DFT results

* Fe3Co2Pt6Ni (Amm2, #38): OFR2 electronic DOS in a window of about ±0.4 eV centered on the Fermi energy 0.872 states/eV per atom, spin polarization around the Fermi energy -43.73 %, largest local magnetic moment (spin contribution) 3.062 μB
* Sn2SeS3 (Pmc21, #26): hybrid DFT (HSE06) electronic DOS in a window of about ±0.4 eV centered on the Fermi energy 0.035 states/eV per atom